When cubic TaAl12 in Im-3, No. 204 is calculated with PET-OMat-S (machine-learned potential), the atomic volume is 17.3 Å^3/atom.

We ran PBE on Al6C3P2 in R-3m and found that its D_calc is 2.688 g/cc, its average nearest-neighbor distance is 2.110 Å, its lattice constant a is 3.510 Å, its lattice parameter c is 45.13 Å and its ⟨dNN⟩ (P site, 4-fold coordination) is 2.303 Å.

When orthorhombic ordered MgCuSi0.5Ge0.5O4 in Imm2, No. 44 is calculated with PBE, the largest atomic spin magnetic moment is 0.738 μB.

When PbSnS2 (Pnma) is measured, the optical gap is 1.05 eV. We ran HSE06@PBE on rhombohedral PbSnS2 in R-3m, No. 166 (remark: doubtful: the step to a band edge, which was taken from another method's bands, may not hold here) and found that its calculated bandgap energy is 0.00 eV.

We ran PBE on hexagonal Fe5Ni in P-6m2, No. 187 (on the lattice of Ru5Ni) and found that its average nearest-neighbor distance is 2.611 Å and its ⟨dNN⟩ (Fe site, 12-fold coordination) is 2.672 Å.

When rhombohedral B5P3As2 in R3m, No. 160 (+3% biaxial strain in the (0001) plane, other dimensions held) is calculated with SCAN, the hole effective mass mh* harmonically averaged over directions is 0.268 m0, the elastic strain energy is 28.00 meV/atom and the average in-plane normal stress (+ tensile, − compressive) is 11.45 GPa.

When trigonal ZrNb2MoN4 in P-3m1, No. 164 (+1% biaxial strain in the (11-20) plane) is calculated with PBEsol, the atomic volume is 10.9 Å^3/atom.

When trigonal Ta6CN2 in P312, No. 149 is calculated with PET-MAD-S 1.6 (machine-learned potential), the ΔHf is -0.95 eV atom⁻¹.

We ran PBE+U on orthorhombic SrPbTi2O6 in Imm2, No. 44 (+1.5% uniaxial strain along [001]) (remark: doubtful: it includes the strain energy of another functional's geometry) and found that its elastic strain energy is 4.310 meV/atom.

When monoclinic ordered ScGa0.5Al0.5O3 in Cm, No. 8 (at 7.5 GPa) is calculated with PBE0, the calculated bandgap energy is 6.52 eV.

When tetragonal HgZnSiSe4 in I-4, No. 82 is calculated with PBE, the calculated bandgap energy is 1.17 eV.

When trigonal palladium thiophosphate in P-3m1, No. 164 (-1% biaxial strain in the (0001) plane) is calculated with PBE0@PBE, the calculated minimum direct band gap is 3.445 eV.